First-principles data

Task: estimate the PBEsol result for Li2H4O2BrCl in P21/m.
Answer: isotropic aggregate VS 2.598 km/s and Debye temperature from elastic wave velocities 381.0 K